zinc-blende GaSb, O_Sb, net magnetization 0 μB (q = +1), 1 μB (q = 0) by r2SCAN meta-GGA (remark: one charge is never the lowest (negative U); such barriers missed their lab check, and real ones can be far lower) => height of the crossing point above the initial-state minimum in the configuration coordinate diagram, electron capture at q = +1 0.00 eV, Marcus electron-capture barrier, q = +1 0.01 eV, height of the crossing point above the initial-state minimum in the configuration coordinate diagram, hole capture at q = 0 0.00 eV, non-radiative hole-capture barrier by Marcus theory, starting from charge state 0 0.00 eV
a-InGaO (In:Ga = 3:1), In atom (with a share of the trapped electrons; neighbours O at 2.10, 2.16, 2.17, 2.23 and 2.36 Å; nearest metal In at 3.21 Å; 2.29 Å from the defect) at an O vacancy (charge 0; the missing O was bonded to 4 In; nearest metals In at 1.7 Å, In at 2.3 Å, In at 2.6 Å, In at 2.7 Å and Ga at 2.9 Å) by r2SCAN ΔSCF (remark: not checked against measurements; a learned potential made the glass; it may ionize in a larger cell) => In 3d chemical shift in binding energy, referenced to the average of all In sites in the defect-free film -0.27 eV
Rh in Fm-3m, cubic, step along [1-10] on the (110) surface, vicinal model: unreconstructed (3 3 -1), single-height steps, terrace width = 5.7 Å by DFT (PBEsol) => drop in ledge energy per repeat length on geometry optimization -6 meV, total coordination deficit per step period relative to the terraces (r_cut = 3.20 Å) 0.00, unit cell length along the step edge 2.67 Å, height of the surface step 1.33 Å
amorphous 3:1:1 indium-gallium-zinc oxide, O atom (bonded to 2 In and 1 Ga; 3.05 Å from the defect) at an O vacancy holding one H (charge +1; as H on metal; the missing O was bonded to 4 In; nearest metals In at 2.1 Å, In at 2.2 Å, In at 2.6 Å, In at 2.6 Å and In at 3.7 Å) by r2SCAN meta-GGA (remark: not checked against measurements; a learned potential made the glass; without the cell's charged background, about 0.2 eV higher per unit of positive charge; with the core hole its sign may differ) => O 1s binding energy shift in the initial-state approximation, relative to the O mean in the pristine film 0.07 eV, initial-state oxygen 1s core-electron binding energy minus that of the same atom without the defect 0.03 eV
Co(CH2CCH2)(CO)* dissociation into Co(CO)* and CH2CCH2* on Co(0001) by optB88-vdW//rev-vdW-DF2 (remark: this method puts whole depositions too far uphill; a ligand is bound by another atom than usual; the program warned about an electronic state) => reaction energy at infinite separation of the adsorbed species 0.60 eV
amorphous GeSe2, reaction Ge-Se + HBr → Ge-Br + H-Se of one molecule with one Ge-Se bond, at one 2.51 Å bond picked as typical, with the attacked Ge bonded to 3 Se and 1 Ge, and the leaving Se to 3 Ge at angles of 105° and 111° to the bond by transition-state theory on r2SCAN+rVV10 (remark: not checked against measurements; a learned potential made the glass; the highest of 2 saddles; a higher saddle may lie on the way; no tunnelling or back reaction) => base-10 logarithm of the ZPE-inclusive rate prefactor in s⁻¹ at 25 °C 13.5, log10 rate coefficient (s⁻¹, molecule already at the bond, 400 °C) 3.0, log₁₀ of the pseudo-first-order rate constant per bond in s⁻¹, in equilibrium with gas at 1 bar and 400 °C -0.6, base-10 logarithm of the ZPE-inclusive rate prefactor in s⁻¹ at 400 °C 13.1, log10 rate coefficient (s⁻¹, molecule already at the bond, 900 °C) 7.2, log₁₀ of the pseudo-first-order rate constant per bond in s⁻¹, in equilibrium with gas at 1 bar and 900 °C 2.3
amorphous Al2O3 surface with OH at an areal density of 7.2 nm⁻², C atom (bonded to 3 H and C; one of 6 alike) of intact adsorbed Mo(NtBu)2(NMe2)2, adsorbate coverage of 0.45 per nm² by r2SCAN on r2SCAN+rVV10 geometries (remark: one small patch, and a learned potential made the glass; the surface is metastable, as it has a lower form; at best metastable, as a reacted form is lower; a bond of the surface opens) => ground-state Bader charge of C 0.02 e, net Bader charge of the core-ionized carbon atom, core-hole charge included -1.09 e, number of electrons gained by the adsorbate on core-hole formation from Bader analysis, which overestimates the charge transfer 0.07, highest minus lowest initial-state C 1s core-level shift (CLS) among like atoms 0.52 eV
V at the Σ11 (113)[1-10] symmetric tilt grain boundary in fcc Cu, one solute atom per 0.85 nm² by r2SCAN meta-GGA (remark: this method missed its lab check) => segregation energy at the most stable site, relative to a substitutional site in bulk Cu (negative = favorable segregation) -0.10 eV
α-cristobalite SiO2(101) with 4.9 single silanols per nm², band of the O-H stretch of hydrogen-bonded OH bonded to Si (mixed with the O-H stretch of weakly hydrogen-bonded OH bonded to Hf and Si; one mode per cell) at the reacting site after the step O-HfCl3* + Me2NNH2 → O-HfCl2(NHNMe2)* + HCl (earlier: HfCl4 binds at O-H and loses Cl as HCl), 1.6 nm² cell by DFT (PBEsol) (remark: such values missed their lab check in r2SCAN+rVV10; the product may have lower forms) => ω_harm 3412 cm-1
amorphous In-Ga oxide (In:Ga = 1:5), O atom (of those within 4 Å) whose 1s level changes most at an O vacancy (charge +2) by r2SCAN with a full core hole (remark: such values missed their lab check; a learned potential made the glass; some sites aren't minima in HSE06; most sites include a lasting rearrangement of the glass) => O K-edge XAS centroid (528–548 eV, 1 eV broadening, calibrated to the measured ZnO peak, averaged over the 4 O sites bonded to 2 Ga) 538.47 eV, O K-edge XAS centroid (528–548 eV, 1 eV broadening, calibrated to the measured ZnO peak, averaged over the 20 O sites bonded to 3 Ga) 538.67 eV, centre of gravity of the oxygen K-edge absorption spectrum in the range 528–548 eV (broadened by 1 eV, calibrated to the experimental ZnO peak), mean for the 4 sites with 2 In and 2 Ga nearest neighbours 538.47 eV, centre of gravity of the oxygen K-edge absorption spectrum in the range 528–548 eV (broadened by 1 eV, calibrated to the experimental ZnO peak), mean for the 6 sites with 1 In and 2 Ga nearest neighbours 538.65 eV, mean change in the oxygen K-edge X-ray absorption onset energy of the same atom on introducing the defect (38 sites) -0.07 eV, O K-edge absorption onset shift relative to the same atom without the defect, minimum over 38 sites -2.02 eV
Ge(111), with one H on each top Ge atom, etch step (*Ge)SiF3 + HF(g) + H2O(g) → *GeH + H2O(g) + SiF4(g) (HF breaking the last Si-Ge back bond, with H2O as the proton's relay), 1.25 nm² cell by rev-vdW-DF2//r2SCAN+rVV10 (remark: r2SCAN+rVV10 missed its lab check on barriers; other bonds change too) => activation energy from the adsorbed state 1.04 eV, E_TS (relative to separated reactants) 0.29 eV, E(TS) − E(adsorbed products) 1.59 eV
Ta2N in P-3m1, trigonal, randomly placed F atoms on N sites, N-site fraction 9%, overall site fraction 3.0/100 by DFT (PBEsol) (remark: many defects may have changed form on relaxing) => mass density 15.6 g/cm^3, relative volume difference from the pristine crystal with the same number of sites (uncertain by 0.5 percentage points or more) 1.0 %
reaction Ru(chd)(CO)3* → Ru(chd)(CO)2* + CO* on Ru(10-15) precovered with 1.2 chd per nm², 1.69 nm² cell, chd: 1,3-cyclohexadiene by harmonic transition-state theory on rev-vdW-DF2 (remark: this method missed its lab check on clean surfaces' barriers; an adsorbed state may be short-lived; may be too fast, as any rise to the separated fragments isn't counted) => decadic logarithm of the forward rate coefficient in s⁻¹ at 200 °C 10.5, decadic logarithm of the forward rate coefficient in s⁻¹ at 300 °C 10.7, decadic logarithm of the forward rate coefficient in s⁻¹ at 400 °C 10.8
Si3N4/GaN structure with polar interfaces, Si atom (bonded to 4 N at 1.71 to 1.78 Å; 3.4 Å from the defect's centre; 3.2 Å into the amorphous Si3N4 from the interface at the N face (000-1) of GaN) at an N vacancy (charge +3; 4.0 Å into the amorphous Si3N4 from the interface at the N face (000-1) of GaN) in a stack by r2SCAN ΔSCF on HSE06 geometries (remark: atoms' shifts narrowly missed their lab check; one small model of the interface; the frozen core made Si's shifts 12% too large in test molecules) => E_B(Si 2p, with defect) − E_B(Si 2p, same atom without defect) 1.68 eV
A-La2O3, (Y_La–Zr_La) defect complex, charge -1, atom: Zr with 5 O at 2.08 to 2.16 Å, part of the defect by r2SCAN meta-GGA => ground-state Bader charge of Zr 2.07 e
bare (110) face of InP, reaction Bi(CH3)3(g) → Bi(CH3)2* + CH3* (dissociative adsorption; Bi(CH3)2 goes to the P atom and CH3 to the In atom) at two bonded surface atoms (bare In and bare P), calculated in a cell of 1.47 square nanometers by HSE06-D3(BJ)//r2SCAN+rVV10 (remark: not checked against measurements) => reactant adsorption energy (negative if bound) -1.15 eV, relative energy of the product (non-interacting reactants taken as zero) -1.77 eV
hydroxylated monoclinic ZrO2(-111), with 4.5 bridging OH per nm², gain peak (mostly the O-H stretch of OH bonded to two Zr) in the infrared difference spectrum (after less before, reacting groups only, field normal to the surface, 20 cm-1 line width) of the step O-H* + HfCl4 → O-HfCl3* + HCl, 1.3 nm² cell by r2SCAN+rVV10 (remark: such values missed their lab check in r2SCAN+rVV10; the product may have lower forms) => ω_harm 3711 cm-1
the aqueous cleavage of the Si-O bond of Si(NH2)(OH)2-OSiH3 (a cluster model of silicon oxynitride) by HF2⁻ with NH4⁺, 3 further explicit waters, etchant at 1 mol/L, its parts already together, associative path by PBE0-D3(BJ)/SMD//B3LYP-D4 (remark: this method missed its lab check) => ΔG(separated reactants → product complex) at 25 °C -20.8 kJ/mol
the reaction SiH2CH3* → CH3* + SiH2* on Si/Ti-terminated Ti5Si3(0001) by RPBE//rev-vdW-DF2 (remark: the program warned about an electronic state) => E_TS − E_IS, with the adsorbed reactant as initial state 1.49 eV
Ni in Fm-3m, interstitial P, ferromagnetic, most stable site, P next to 6 Ni, P taken from PH3 with release of H2 by r2SCAN on rescaled RPBE geometries (remark: not checked against measurements; this functional tends to overestimate metals' moments) => dissolution energy neglecting zero-point vibrations 1.81 eV, ZPE-corrected solution energy (ZPE from RPBE) 1.65 eV
an extra Ge atom in amorphous Ir45Ta55, relaxed from the largest voids, mean over sites by RPBE on r2SCAN geometries (remark: not checked against measurements; a learned potential made the glass) => dissolution energy relative to bulk Ge -0.07 eV
diamond cubic Si, (Bi_Si–Si_i) defect complex, charge 0, spin 1/2, about Cs symmetry, nucleus: Si with 4 Si at 2.33 to 2.41 Å, 3.22 Å from the atom with the most spin, mean of 2 alike by DD-PBE0 on HSE06 geometries => Voronoi atomic spin population ρ 0.019 electrons
bare AlN(10-10), ordered monolayer of the phosphonic acid C6H2F5O3P (R-PO(OH)2 → RPO3H* + H*, R = pentafluorophenyl, H* on a surface anion), 2.59 molecules per nm², 2 per cell by optB88-vdW on rev-vdW-DF2 geometries (remark: not checked against measurements; protons moved, so the layer isn't quite the equation's product) => reaction energy per molecule relative to the uncoated surface and gas-phase molecules (negative = favorable) -7.10 eV
TiSi2 in Cmcm, orthorhombic, Y_Ti by RPBE on r2SCAN geometries (remark: not checked against measurements) => heat of solution of yttrium (references: bulk Y and bulk Ti) 1.08 eV
a-InZnO (In:Zn = 2:1), Zn atom (bonded to 4 O; 3.78 Å from the defect) (the higher in coupling of 2 such) at an O vacancy (charge +2; the missing O was bonded to 3 In; nearest metals In at 2.0 Å, In at 2.3 Å, Zn at 3.3 Å, In at 3.3 Å and In at 3.6 Å) by LAK on r2SCAN geometries (remark: such values missed their lab check; a learned potential made the glass; the structure isn't a minimum in HSE06; includes a lasting rearrangement of the glass) => C_Q(⁶⁷Zn) 16.0 MHz
a-GaZnO (Ga:Zn = 2:1), O atom (bonded to 2 Ga and 1 Zn; 3.37 Å from the defect) at interstitial H (charge -1; as a hydroxyl; nearest metals Ga at 2.5 Å, Zn at 2.6 Å, Ga at 2.7 Å, Zn at 2.7 Å and Zn at 2.9 Å) by LAK on r2SCAN geometries (remark: such values missed their lab check; a learned potential made the glass; metals trap two of the electrons; includes a lasting rearrangement of the glass) => nuclear quadrupole coupling constant C_Q of ¹⁷O 4.23 MHz
beta-Ga2O3 in C2/m, monoclinic, (C_O–Li_i) defect complex, charge 0, spin 1/2, on the O site with 4 Ga at a mean 2.01 Å, about C1 symmetry, nucleus: Ga with 5 O at 1.92 to 2.12 Å and 1 C at 2.23 Å, 2.23 Å from the atom with the most spin by PBEsol on HSE06 geometries (remark: this charge is never the stable one; the isotropic part lacks core polarization) => isotropic hyperfine parameter a(⁶⁹Ga) 309 MHz, ⁶⁹Ga anisotropic hyperfine parameter b (A∥ = a + 2b) 25.6 MHz
La/Ga co-doped BaTiO3 perovskite (1 La replacing Ba and 1 Ga replacing Ti per 8 f.u.), one quasi-random atomic arrangement, vanishing stress tensor, symmetry R3m, pseudo-cubic axes a, b, c from shortest to longest by DFT (PBEsol) (remark: not checked against measurements; includes local shifts around the defects) => average a-axis polar displacement of titanium atoms 0.071 Å, mean Ti polar displacement along the b axis 0.071 Å, c component of the average Ti polar displacement 0.071 Å
CuCl(110), reaction Cu(CNCH3)2* + Cl* → Cu vacancy + CuCl(CNCH3)2(g) at a top Cu atom (originally bonded to 3 Cl), 1.60 nm² cell by RPBE//r2SCAN+rVV10 (remark: not checked against measurements; the whole slab distorted, so it may not be the real surface) => etch product desorption energy 0.27 eV
amorphous In2O3, In atom (neighbours O at 2.13, 2.18, 2.20, 2.25 and 2.29 Å; H at 1.89 Å; nearest metal In at 3.21 Å; 1.89 Å from the defect) at an O vacancy holding one H (charge +1; as H on metal; the missing O was bonded to 4 In; nearest metals In at 2.3 Å, In at 2.4 Å, In at 2.5 Å, In at 2.6 Å and In at 3.5 Å) by r2SCAN meta-GGA (remark: not checked against measurements; a learned potential made the glass; without the cell's charged background, about 0.2 eV higher per unit of positive charge; with the core hole its sign may differ) => In 1s binding energy shift in the initial-state approximation, relative to the In mean in the pristine film 0.15 eV, initial-state indium 1s core-electron binding energy minus that of the same atom without the defect 0.06 eV
Al8SbAs7 in F-43m, Ba on Al's site, an ordered alloy, on the 16e site with 4 As neighbours at a mean 2.48 Å by HSE06 hybrid DFT (remark: not checked against measurements) => trap level E_t − E_v (0/-1) 0.69 eV, trap depth E_c − E_t (0/-1) 0.97 eV
amorphous In-Ga-Zn oxide (In:Ga:Zn = 3:2:1), nearest metal to an H on metal at interstitial H (charge -1) by r2SCAN meta-GGA (remark: such values missed their lab check, which had only other elements; a learned potential made the glass; some sites aren't minima in HSE06; some sites include a lasting rearrangement of the glass; most sites probably have a lower form) => ¹¹⁵In C_Q magnitude (mean of 16 In sites) 279 MHz, ¹¹⁵In C_Q magnitude (min. of 16 In sites) 175 MHz, largest absolute ¹¹⁵In quadrupole coupling constant C_Q among 16 sites where the atom is In 476 MHz, 1σ variation over 16 In sites in the unsigned ¹¹⁵In NMR quadrupolar coupling C_Q 98 MHz, ⟨abs(C_Q)⟩ of ¹¹⁵In over 5 sites bonded to 4 O and 1 H 311 MHz, ⟨abs(C_Q)⟩ of ¹¹⁵In over 10 sites bonded to 5 O and 1 H 273 MHz